Calculated properties

Sr2CaSbO6 [C2/m]
functional: r2SCAN
Js: 0.081 T
electron spin polarisation at εF: -100 %

LaSc2Fe [P4/mmm]
functional: r2SCAN
Js: 0.074 T
electron spin polarisation at εF: -31 %